Calculated properties

| Formula | Symmetry | System | Method | Computed energy band gap [eV] | expt. |
|---|---|---|---|---|---|
| Al₂Cu | I4/mmm, No. 139 | - | HISS | 0.0 | Al2Cu (Al2Cu type, I4/mcm): band gap 0 eV (a metal, no gap) |
| galena (PbS) | - | (110) plane strained biaxially by +1% | GW (G₀W₀@PBE) | 0.7 | unstrained PbS (Fm-3m): band gap 0.41 eV (bulk) |
| NaO₉Rb₂Ta₃ | P3̄m1, No. 164 | in the K₂NaTa₃O₉ lattice | DFT (LDA) | 2.1 | - |
| Pb₇S₅SeTe | R3m, No. 160 | - | DFT-PBEsol | 0.3 | - |